DyFe3(BO3)4 [P3121] by r2SCAN+U shifted to the HSE06 gap → static refractive index n(0) 1.93, ion-clamped dielectric constant 3.71, n at 589 nm 1.98, birefringence Δn at long wavelengths 0.079, optical birefringence at 589 nm 0.087, V-number 22
FrAuNpTe3 [Cmcm] by r2SCAN+rVV10 shifted to the HSE06 gap → static refractive index n(0) 2.90, ion-clamped dielectric constant 8.40, n at 589 nm 2.97, birefringence Δn at long wavelengths 0.495, optical birefringence at 589 nm 0.571, threshold energy for direct absorption of 1 per micrometer 1.51 eV